Calculations on FeSSe [P2_13, No. 198] with DFT-r2SCAN yield a D_calc of 6.35 g/cm3 and a crystal binding energy relative to isolated atoms of 3.75 eV atom⁻¹. With r2SCAN+U, we obtain for K2MnPdCl6 [P21/c] a D_calc of 3.07 g/cm3. Calculations on Sr2HfGeO6 [Fm-3m] with DFT-r2SCAN yield a D_calc of 7.04 g/cm3, a formation energy ΔEcp relative to the most competing phases of 8 meV per atom and a crystal binding energy relative to isolated atoms of 6.17 eV atom⁻¹. With DFT-r2SCAN, we obtain for La4O4TeSe2 [Amm2] a D_calc of 6.18 g/cm3, a formation energy ΔEcp relative to the most competing phases of 25 meV per atom and a crystal binding energy relative to isolated atoms of 6.19 eV atom⁻¹. With DFT-r2SCAN, we obtain for PbSb2O6-type CaSb2O6 [P-31m] a D_calc of 5.24 g/cm3, a formation energy ΔEcp relative to the most competing phases of -78 meV per atom and a crystal binding energy relative to isolated atoms of 4.76 eV atom⁻¹. With DFT-r2SCAN, we obtain for Ca3Be3AsP3 [P63mc] a D_calc of 2.84 g/cm3, a crystal binding energy relative to isolated atoms of 3.96 eV atom⁻¹ and a density of states at the Fermi energy of 0.18 per eV per atom. Calculations on AuPO4 (gold(III) phosphate) [C2/c, No. 15] with DFT-r2SCAN yield a D_calc of 5.70 g/cm3, a formation energy ΔEcp relative to the most competing phases of -123 meV per atom and a crystal binding energy relative to isolated atoms of 4.46 eV atom⁻¹. Calculations on Os2Ta [Pnma, No. 62] with DFT-PBE yield a D_calc of 19.94 g/cm3, a formation energy ΔEcp relative to the most competing phases of 1 meV per atom, a crystal binding energy relative to isolated atoms of 8.50 eV atom⁻¹ and a density of states at the Fermi energy of 0.67 per eV per atom. Calculations on Mn2Ni3P3 [I4/mmm, No. 139] with DFT-r2SCAN yield a D_calc of 6.07 g/cm3, a formation energy ΔEcp relative to the most competing phases of 38 meV per atom, a crystal binding energy relative to isolated atoms of 4.39 eV atom⁻¹ and a density of states at the Fermi energy of 0.41 per eV per atom. Calculations on Ba2O6OsSc [P4/mmm, No. 123] with DFT-r2SCAN yield a D_calc of 7.40 g/cm3, a formation energy ΔEcp relative to the most competing phases of 114 meV per atom and a crystal binding energy relative to isolated atoms of 6.00 eV atom⁻¹. Calculations on BaGe2Ni2 [Pnma, No. 62] with r2SCAN+rVV10 yield a D_calc of 6.60 g/cm3, a formation energy ΔEcp relative to the most competing phases of -28 meV per atom, a crystal binding energy relative to isolated atoms of 4.56 eV atom⁻¹ and a density of states at the Fermi energy of 0.33 per eV per atom. When PbI2 (P-3m1) is measured, the density is 6.2 g/cm³ (300 K) and the cohesive energy is 2.02 eV per atom (heats of formation). Calculations on PbI2 (lead iodide) [C2/m, No. 12] with DFT-PBE yield a D_calc of 5.14 g/cm3, a formation energy ΔEcp relative to the most competing phases of 76 meV per atom and a crystal binding energy relative to isolated atoms of 2.45 eV atom⁻¹. As measured, HgGa2Te4 (I-4) has a density of 6.42 g/cm³ (direct experimental density, not x-ray). With DFT-r2SCAN, we obtain for defect chalcopyrite mercury gallium telluride a D_calc of 6.17 g/cm3, a formation energy ΔEcp relative to the most competing phases of -22 meV per atom and a crystal binding energy relative to isolated atoms of 2.55 eV atom⁻¹. Calculations on vacancy-ordered double perovskite cesium titanium bromide with DFT-r2SCAN yield a D_calc of 4.15 g/cm3, a formation energy ΔEcp relative to the most competing phases of -81 meV per atom and a crystal binding energy relative to isolated atoms of 3.32 eV atom⁻¹. With DFT-PBE, we obtain for AgRuO3 [R-3c] a D_calc of 6.47 g/cm3, a formation energy ΔEcp relative to the most competing phases of 29 meV per atom and a crystal binding energy relative to isolated atoms of 4.37 eV atom⁻¹. Calculations on EuMgSi [Pnma, No. 62] with DFT-PBE yield a D_calc of 4.78 g/cm3, a formation energy ΔEcp relative to the most competing phases of -49 meV per atom, a crystal binding energy relative to isolated atoms of 3.14 eV atom⁻¹ and a density of states at the Fermi energy of 0.62 per eV per atom. Calculations on Ba2Be2O3Te [R32, No. 155] with DFT-PBE yield a D_calc of 4.51 g/cm3, a formation energy ΔEcp relative to the most competing phases of -14 meV per atom and a crystal binding energy relative to isolated atoms of 5.37 eV atom⁻¹. With DFT-r2SCAN, we obtain for CaGdMg6 [Fm-3m, No. 225] a D_calc of 2.71 g/cm3, a crystal binding energy relative to isolated atoms of 2.10 eV atom⁻¹ and a density of states at the Fermi energy of 0.408 per eV per atom. With DFT-PBE, we obtain for MgSiF6 [Fm-3m] a D_calc of 2.70 g/cm3, a formation energy ΔEcp relative to the most competing phases of -15 meV per atom and a crystal binding energy relative to isolated atoms of 4.93 eV atom⁻¹. When CdTe (F-43m) is measured, the density is 5.9 g/cm³ (298 K). When CdTe (β, F-43m) is measured, the cohesive energy is 2.08 eV per atom (298 K). With DFT-PBE, we obtain for rock-salt CdTe [Fm-3m] a D_calc of 6.94 g/cm3, a formation energy ΔEcp relative to the most competing phases of 180 meV per atom, a crystal binding energy relative to isolated atoms of 1.86 eV atom⁻¹ and a density of states at the Fermi energy of 0.56 per eV per atom. With r2SCAN+U, we obtain for Mn3O8Ti3 [P2/c, No. 13] a D_calc of 4.45 g/cm3 and a formation energy ΔEcp relative to the most competing phases of 17 meV per atom. In the lab, HgPt2Se3 (jacutingaite, P-3m1) shows a density of 10.9 g/cm³ (synthetic). Calculations on HgPt2Se3 [R-3m, No. 166] with r2SCAN+rVV10 yield a D_calc of 9.39 g/cm3, a formation energy ΔEcp relative to the most competing phases of 55 meV per atom and a crystal binding energy relative to isolated atoms of 3.88 eV atom⁻¹. With r2SCAN+rVV10, we obtain for BeNbF6 [C2/m] a D_calc of 3.47 g/cm3, a formation energy ΔEcp relative to the most competing phases of 56 meV per atom and a crystal binding energy relative to isolated atoms of 5.31 eV atom⁻¹. Calculations on Cl2CrCsI [Fmmm, No. 69] with r2SCAN+rVV10 yield a D_calc of 4.15 g/cm3, a formation energy ΔEcp relative to the most competing phases of 61 meV per atom and a crystal binding energy relative to isolated atoms of 3.28 eV atom⁻¹.